Computed values

1. Se4TeO in C2, no. 5: rev-vdW-DF2 (remark: doubtful: the cell and its end members may not have kept one structure) formation energy referenced to the C2 phases of Se2Te and Se2O 57.72 meV/atom